First-principles data

[r²SCAN] gray antimony (Sb), Ta substitutional, 1 in 54: density of states N(E) averaged over approximately EF ± 0.4 eV = 0.259 states/eV per atom